r²SCAN gives Zr substituting for Ca in CaRhAl5 [P4/mmm] (1 in 4) a ΔE_sub of -1.67 eV.

rVV10 gives ordered Zr0.25Ti0.75Te2 [R-3m] an elastic stiffness coefficient c33 of 37.96 GPa, an elastic stiffness coefficient c44 of 4.74 GPa and a VRH Poisson's ratio of 0.323.